compound; space group; case; functional; remark; result
rhombohedral cadmium(II) chloride; R-3m, No. 166; two-dimensional structure, 1-layer slab; r²SCAN+D3(BJ); -; cleavage energy 0.19 J/m²
monoclinic Sr2Pd2In3; C2/m, No. 12; (001) surface plane, 7.0 Å thick; HSE06; doubtful; density of electronic states g(E) within roughly 0.2 eV on either side of the Fermi level 0.615 states/eV per atom
hexagonal HfMn5O6; P-6, No. 174; -; r²SCAN; not the ground state; "ρ 6.429 g/cc; average nearest-neighbor distance ⟨dNN⟩ 2.097 angstrom; lattice constant a 5.296 angstrom; c lattice constant 5.840 angstrom; average distance d_avg from Hf to the 3 nearest atoms 2.151 angstrom; average distance d_avg from Mn to the 3 nearest atoms 2.147 angstrom"
orthorhombic Ti3NTe; Cmcm, No. 63; neutral Te-on-Ti antisite (site 1 of 2), 30-atom supercell, referenced to the pure elements; HSE06; doubtful: it includes the strain energy of another functional's geometry; defect formation enthalpy ΔHf 4.89 eV
orthorhombic CrMo2Co5; Cmmm, No. 65; -; r²SCAN; doubtful; "ρ 9.363 g/cc; average nearest-neighbor distance ⟨dNN⟩ 2.539 angstrom; lattice constant a 7.178 angstrom; lattice parameter b 7.197 angstrom; c lattice constant 3.698 angstrom; average distance d_avg from Cr to the 12 nearest atoms 2.564 angstrom"
orthorhombic Ba4GaTaO8; Cmmm, No. 65; -; r²SCAN+D3(BJ)-ATM; -; "calculated max. energy gap near EF 3.789 eV; calculated E_gap (HOMO-LUMO) 3.789 eV"
monoclinic TiPt2Zn2; C2/m, No. 12; (001) surface plane, 13.3 Å thick; HSE06; -; workfunction 4.57 eV
trigonal ScGa2Al3N6; P3m1, No. 156; neutral N-site vacancy (site 6 of 6), 36-atom supercell, referenced to the pure elements; AM05; doubtful: it includes the strain energy of another functional's geometry; defect formation enthalpy ΔHf 4.27 eV
monoclinic Co6Cu; C2/m, No. 12; (001) surface plane, 14.7 Å thick; PBEsol; -; surface energy σ 3.01 J/m²
Ag4CuS2; R-3m; (0001) surface, 14.2 Å film; r²SCAN; -; "average nearest-neighbor distance ⟨dNN⟩ 2.488 angstrom; geometric slab thickness excluding atomic radii 11.75 angstrom; minimum atomic pair distance r_min 2.243 angstrom"
rhombohedral ZnSnSbBi; R3m, No. 160; (11-20) surface plane, 4.5 Å thick; EV93; -; electron affinity 3.63 eV
tetragonal NbWGe2Si2; P4mm, No. 99; -; r²SCAN+D3(BJ); -; density of electronic states g(E) within roughly 0.4 eV on either side of the Fermi level 0.244 states/eV per atom
monoclinic LaO2; C2/m, No. 12; (010) surface plane, 10.2 Å thick; PBEsol; -; ionization energy 3.61 eV
orthorhombic ordered Ta0.25Nb0.75W; Pmmm, No. 47; Mo dopant on a W site (next to 8 Nb), 25% Mo substitution; optB86b-vdW; -; density of electronic states g(E) within roughly 0.4 eV on either side of the Fermi level 0.721 states/eV per atom
BaCdBiF; P4/nmm; -; SevenNet-l3i5+D3(BJ) (machine-learned potential); without LO-TO splitting; highest phonon wavenumber at q = 0 (without LO–TO splitting) 222 cm^-1
trigonal Ir2CoAl; P3m1, No. 156; (11-20) surface plane, 5.4 Å thick; LDA; doubtful: it includes the strain energy of another functional's geometry; surface energy σ 3.13 J/m²